formula	case	method	remark	result
interstitial B at the coincidence interface of RuAl(110) with Ta-terminated WC-type TaN(0001)	one solute atom per 1.51 nm², matched at 6:10 surface cells, rotated by 24.7°, TaN strained by 1.6% and -0.5%	r2SCAN	not checked against measurements; an idealized interface, with no sites tried inside the TaN	interstitial segregation energy from bulk RuAl at the lowest-energy segregation site (negative if exothermic) -0.79 eV
interstitial O at the Σ3 (112)[1-10] symmetric tilt grain boundary in CsCl-type RuAl	most stable interstitial site, one solute atom per 0.87 nm²	r2SCAN	not checked against measurements; the host has moments that may be an artifact	E_seg relative to a bulk RuAl interstitial site (negative = bound) -0.61 eV